Simulation summary

| Compound | Space group | Functional | Magnetization M [μ_B/atom] |
|---|---|---|---|
| Ba₃Al₂C₃ | P6̄2m, no. 189 | vdW-DF3-opt2 | 0.00 |